TiSn2S6 (titanium tin sulfide), vanadium incorporated on the tin sublattice in a sheet, 25% V doping | PBEsol+DMFT | maximum long-time d-shell magnetic moment in the paramagnetic phase: 1.117 μB | largest instantaneous d-shell magnetic moment: 1.953 μB
SiO2 (silicon dioxide) in P2_1/c, no. 14, gallium incorporated on the silicon sublattice (GaSi) (site 3 of 4), 1/16 substitution | TASK | total magnetic moment per cell: 1 μB | largest atomic spin magnetic moment: 0.362 μB